First-principles data

crystal  space group  case  method  surface energy per unit area [J/m^2]
tetragonal Fe2B  I4/mcm  (001) surface  RPBE  2.54